{"formula": "BaZnOS", "sg": "Cmcm", "case": "(100) surface, 9.8 Å film", "xc": "PBEsol", "surface formation energy [J/m2]": 0.8}
{"formula": "HfO2", "sg": "P42/nmc", "case": "(100) surface, 7.2 Å film", "xc": "RPBE", "E_vac − E_VBM [eV]": 5.7}
{"formula": "Pd", "case": "(001) facet, 5.9 Å thick layer", "xc": "EAM (force field)", "surface formation energy [J/m2]": 1.4, "measured": "Pd (fcc, Fm-3m): mean surface energy 2.1 J/m²"}
{"formula": "cubic Hg₄S₃Se", "sg": "P-43m, no. 215", "xc": "LDA", "cell volume per atom [Å³/atom]": 26}
{"formula": "tetragonal CoFe₂Mn", "sg": "P4mm, no. 99", "xc": "PET-OMat-S (machine-learned potential)", "cell volume per atom [Å³/atom]": 11}
{"formula": "tetragonal NbO₄Zr", "sg": "P-4m2, no. 115", "case": "phosphorus replacing oxygen (next to 2 Nb), 1 of 16 replaced", "xc": "PW91", "remark": "doubtful: it includes the strain energy of another functional's geometry", "energy of substitution [eV]": 5.3}
{"formula": "Ag4BrCl3", "sg": "Pm-3m", "xc": "r2SCAN", "calculated Eg [eV]": 1.2}
{"formula": "trigonal Cd₅HgS₆", "sg": "P3m1, no. 156", "case": "neutral cadmium vacancy (site 4 of 5), simulation box of 36 atoms", "xc": "PBE+D3(BJ)", "remark": "doubtful", "M_tot per cell [μB]": 0.000}